Simulation summary

L12 FePd3 [Pm-3m], (111) surface, 4.5 Å film by DFT-PBE -> mean distance to the nearest neighbour 2.582 Å, distance between the film's outermost nuclei 2.280 Å, shortest distance between two atoms 2.582 Å